DFT results

Compound  Case  Method  Remark  Result
amorphous ternary oxide containing indium and gallium in a mole ratio of 2 to 1  Ga atom (bonded to 5 O; 3.36 Å from the defect) at an O vacancy (charge 0; the missing O was bonded to 2 In and 2 Ga; nearest metals Ga at 1.6 Å, In at 2.1 Å, Ga at 2.2 Å, In at 2.4 Å and Ga at 3.4 Å)  r2SCAN  such values missed their lab check; a learned potential made the glass; the structure isn't a minimum in HSE06  ⁷¹Ga NMR quadrupolar coupling parameter C_Q 7.5 MHz; quadrupole asymmetry parameter η 0.57
amorphous ternary oxide containing gallium and zinc in a mole ratio of 2 to 1  Ga atom (bonded to 4 O at 1.82 to 1.92 Å), sample 5, generated by quenching, no defect introduced  r2SCAN  such values missed their lab check; a learned potential made the glass; the sign means little, as η is near 1  ⁷¹Ga NMR quadrupolar coupling parameter C_Q -20.9 MHz; quadrupole asymmetry parameter η 0.92
a-In–Ga–Zn–O with cation ratio In:Ga:Zn = 1:3:2  Ga atom (bonded to 4 O; 2.43 Å from the defect) at interstitial H (charge -1; as H on metal; nearest metals In at 1.8 Å, In at 2.3 Å, Ga at 2.4 Å, Ga at 2.7 Å and Ga at 3.1 Å)  r2SCAN  such values missed their lab check; a learned potential made the glass; usually not the lowest form at this charge; includes a lasting rearrangement of the glass  ⁷¹Ga NMR quadrupolar coupling parameter C_Q 11.6 MHz; quadrupole asymmetry parameter η 0.69
a-In–Ga–Zn–O with cation ratio In:Ga:Zn = 1:4:1  Ga atom (bonded to 5 O; to 4 O without the defect; 3.18 Å from the defect) at an O vacancy (charge +2; the missing O was bonded to 3 Ga; nearest metals Ga at 2.4 Å, Ga at 2.8 Å, Ga at 2.9 Å, Ga at 3.2 Å and Ga at 3.3 Å)  HSE06 on r2SCAN geometries  such values missed their lab check; a learned potential made the glass; includes a lasting rearrangement of the glass  ⁷¹Ga NMR quadrupolar coupling parameter C_Q 17.4 MHz
amorphous ternary oxide containing indium and gallium in a mole ratio of 1 to 5  Ga atom (bonded to 4 O at 1.79 to 1.93 Å), sample 5, generated by quenching, no defect introduced  r2SCAN  such values missed their lab check; a learned potential made the glass  ⁷¹Ga NMR quadrupolar coupling parameter C_Q -27.1 MHz; quadrupole asymmetry parameter η 0.56
amorphous Ga2O3  Ga atom (bonded to 4 O; to 5 O without the defect; 3.62 Å from the defect) at interstitial H (charge -1; as H on metal; nearest metals Ga at 1.6 Å, Ga at 1.8 Å, Ga at 3.3 Å, Ga at 3.3 Å and Ga at 3.4 Å)  HSE06 on r2SCAN geometries  such values missed their lab check; a learned potential made the glass; usually not the lowest form at this charge  ⁷¹Ga NMR quadrupolar coupling parameter C_Q -25.2 MHz
amorphous Ga-Zn oxide (Ga:Zn = 1:5)  Ga atom (bonded to 4 O; 3.57 Å from the defect) at an O vacancy (charge +2; the missing O was bonded to 4 Zn; nearest metals Zn at 2.0 Å, Zn at 2.2 Å, Zn at 2.6 Å, Zn at 2.9 Å and Zn at 3.3 Å)  LAK on r2SCAN geometries  such values missed their lab check; a learned potential made the glass  ⁷¹Ga NMR quadrupolar coupling parameter C_Q 15.1 MHz
amorphous In-Ga-Zn oxide (In:Ga:Zn = 3:2:1)  Ga atom (bonded to 5 O; 2.69 Å from the defect) at an O vacancy holding one H (charge +1; as H on metal; the missing O was bonded to 2 In, 1 Ga and 1 Zn; nearest metals In at 2.0 Å, In at 2.1 Å, Ga at 2.7 Å, Zn at 2.9 Å and Zn at 3.0 Å)  LAK on r2SCAN geometries  such values missed their lab check; a learned potential made the glass  ⁷¹Ga NMR quadrupolar coupling parameter C_Q -18.7 MHz